Simulation summary

DFT (PBEsol) predicts that tetragonal ErLi$_2$Au$_3$ (space group P4/mmm) (in the LaLi$_2$Au$_3$ lattice) has a magnetic moment of 0.40 μB/atom.